According to HISS, O_i near the m-HfO2(001)/a-SiO2 interface (z = 5.4 Å into a-SiO2 (z = 0 at interface 2), nearest bonded atoms 2 Si at q = 0 and 2 Si at q = -2) (remark: one site in one model; shallow levels aren't counted; the defect moves or rebonds away from this site) has a stable charge state with the Fermi level at the VBM of monoclinic HfO2 of 0.00 e and a stable charge state for a Fermi level at the conduction band bottom of monoclinic HfO2 of -2 e.